hybrid DFT (HSE06) gives Fe on B's site in BN in F-43m (charge -1, spin 2, about D2d symmetry, nucleus: B with 4 N at 1.56 to 1.57 Å, 3.61 Å from the atom with the most spin, mean of 6 alike) (remark: in a test radical the isotropic part was over 25% off the all-electron value) an a<sub>iso</sub>(¹¹B) of -0.06 MHz and a ¹¹B anisotropic hyperfine constant b (A∥ = a + 2b) of 0.54 MHz.